We ran DFT (r2SCAN) on a H–N defect pair (H_i–N_O) in monoclinic hafnium dioxide (oxygen site having 3 hafnium neighbours, mean distance 2.08 Å, excess of spin-up over spin-down worth 1 μB at charge +1 and 0 μB at charge 0) (remark: one charge is never the lowest (negative U); from an extrapolated curve; such values missed their lab check) and found that its relaxation energy (charge +1, from the geometry of charge 0) is 0.91 eV and its Huang Rhys factor (charge +1, from the geometry of charge 0) is 25. When Pt on Si's site in β-Si3N4 in P63/m (net spin 1 μB at charge +1 and 0 μB at charge 0) is calculated with DD-r2SCAN (remark: a lower electronic state was found; such values missed their lab check), the relaxation energy (charge +1, from the geometry of charge 0) is 0.62 eV, the Huang Rhys factor (charge +1, from the geometry of charge 0) is 13, the effective phonon energy (charge +1, along the +1/0 configuration coordinate) is 37 meV, the relaxation energy (charge 0, from the geometry of charge +1) is 0.66 eV, the Huang Rhys factor (charge 0, from the geometry of charge +1) is 13 and the effective phonon energy (charge 0, along the +1/0 configuration coordinate) is 39 meV.